DFT results

| Formula | Symmetry | Case | Theory | Remark | Result | expt. |
|---|---|---|---|---|---|---|
| yttrium scandium nitride (YSc<sub>5</sub>N<sub>6</sub>) | No. 164 | neutral H in an interstitial position, 36-atom cell | DFT (LDA) | - | DOS within ~0.4 eV of E<sub>F</sub> 0.064 states/eV per atom | - |
| Co3FeNi2P4 | Pm | - | DFT (LDA) | doubtful: it includes the strain energy of another functional's geometry | formation energy per atom -0.63 eV/atom | - |
| BeAlB | F-43m | (110) surface, 8.7 Å film | DFT-PBEsol | - | average nearest-neighbor distance 2.103 angstrom; slab thickness d between the centres of the outermost atoms 7.148 angstrom; shortest interatomic distance 2.040 angstrom | - |
| ThCr2Si2-type LaPd<sub>2</sub>As<sub>2</sub> | - | neutral vacant Pd site, 25-atom cell, from the pure elements | PET-MAD-S 1.6 (machine-learned potential) | - | E<sub>form</sub> 0.46 eV | - |
| zirconium tantalum carbide (Zr<sub>2</sub>Ta<sub>5</sub>C<sub>7</sub>) | No. 12 | neutral vacant C site (site 2 of 4), 28-atom cell | DFT-PBEsol | - | avg. 1NN radial relaxation around the defect (+ outward, − inward) 0.067 angstrom; largest host-atom relaxation distance 0.108 angstrom | - |
| zirconium niobium tungsten nitride (ZrNbW<sub>2</sub>N<sub>4</sub>) | No. 25 | neutral H in an interstitial position, 32-atom cell | DFT-PBEsol | - | largest host-atom relaxation distance 0.075 angstrom | - |
| YCBr | C2/m | sheet, 1 layer | PBE+D3(BJ) | - | DOS within ~0.2 eV of E<sub>F</sub> 0.269 states/eV per atom | - |
| MgCdI4 | C2/m | - | PBE+D3(BJ) | doubtful | hole effective mass (harmonic mean over directions) 0.804 m_0 | - |
| Cu2Al3 | P-1 | neutral N interstitial, 35-atom cell, Cu-rich | DFT-PBEsol | - | E<sub>form</sub> -0.78 eV | - |
| half-Heusler NiZnSb (110) surface | - | 6.2 Å film | DFT-PBEsol | - | surface energy per unit area 1.12 J m-2 | - |
| ordered W<sub>0.5</sub>Mo<sub>0.5</sub>Se<sub>2</sub> | No. 12 | freestanding sheet, 3 layers | rev-vdW-DF2 | - | E<sub>vac</sub> − E<sub>CBM</sub> 4.03 eV | - |
| ordered Sn<sub>0.375</sub>Si<sub>0.625</sub> | No. 215 | - | MS2 | doubtful: it includes the strain energy of another functional's geometry | mixing enthalpy (reference states: Si and Sn, both in space group Fd-3m) 183.0 meV per atom | - |
| MnFePtNi | P4mm | - | DFT-PBEsol | - | lowest zone-center optical phonon frequency (negative if imaginary) 107.5 cm-1 | - |
| Na<sub>2</sub>TeO<sub>3</sub> (100) surface | No. 28 | 21.2 Å film | PBE+D4 | - | valence band maximum below the vacuum level 4.05 eV | - |
| Al<sub>2</sub>GeSiO<sub>7</sub> | No. 8 | - | DFT-PBEsol | - | calculated E<sub>gap</sub> 3.42 eV | - |
| titanium molybdenum nitride (TiMoN<sub>2</sub>) | No. 164 | - | SevenNet-l3i5 (machine-learned potential) | - | compression modulus 268 GPa | - |
| Al<sub>4</sub>P<sub>2</sub>AsSb | No. 8 | - | DFT-PBE | - | compression modulus 68 GPa | - |
| WMoSTe3 | P3m1 | - | DFT-HSE06 | - | calculated largest spacing between adjacent energy levels near the Fermi level 0.669 eV; calculated highest occupied to lowest unoccupied eigenvalue gap 0.669 eV | - |
| B<sub>3</sub>N<sub>2</sub>P | No. 156 | neutral vacant P site, 24-atom cell, from the pure elements | DFT-r2SCAN | - | E<sub>form</sub> 2.47 eV | - |
| ordered Ta<sub>0.75</sub>Nb<sub>0.25</sub>C (110) surface | No. 123 | 11.2 Å film | DFT-PBE | - | average nearest-neighbor distance 2.181 angstrom; slab thickness d between the centres of the outermost atoms 9.167 angstrom; shortest interatomic distance 2.105 angstrom | - |
| In2GaAs3 | I-4m2 | P substituting for As (next to 2 Ga and 2 In), 1 in 15 | DFT-PBEsol | - | ΔE<sub>sub</sub> -0.02 eV | - |
| w-BN | P63mc | (10-10) surface, 8.8 Å film | DFT-r2SCAN | - | E<sub>vac</sub> − E<sub>CBM</sub> 2.25 eV | BN (cubic, F-43m): electron affinity -0.3 eV |
| Ti2SiGe | C2/m | (100) surface, 8.9 Å film | WC | - | calculated E<sub>gap</sub> 0.00 eV | - |
| HfSnTeSSe<sub>2</sub> | - | freestanding sheet | DFT (LDA) | doubtful: it includes the strain energy of another functional's geometry | formation energy per atom -0.68 eV/atom | - |